At the r2SCAN+rVV10 level, a surface Si atom (bonded to F and 2 Si, and to N of the adsorbate; 1.3 Å below the adsorbate-free surface's top heavy atom) beside intact adsorbed SiMe3(NMe2) on Si(100)-(2×1):F with F–Si–Si–F dimers (adsorbate coverage of 0.85 per nm²) shows a Si-F bond distance of 1.71 Å, a shortest Si–Si bond length of 2.38 Å, a Si-Si bond length (max) of 2.39 Å and a surface–adsorbate Si–N bond length of 2.00 Å.
At the r2SCAN+rVV10 level, a surface Si atom (bonded to F and 2 O, and to C of the adsorbate; 1.2 Å below the adsorbate-free surface's top heavy atom) beside reacted AlMe2Cl (split into CH3AlCl (on O) and CH3 (on Si)) on F-terminated amorphous SiO2 (4.1 F nm⁻²) (adsorbate coverage of 0.69 per nm²) (remark: one small patch, and a learned potential made the glass; the surface is metastable, as it has a lower form; other products may be lower) shows a Si-F bond distance of 1.61 Å, a min. Si-O bond distance of 1.62 Å, a Si-O bond length (max) of 1.63 Å and a surface–adsorbate Si–C bond length of 1.82 Å.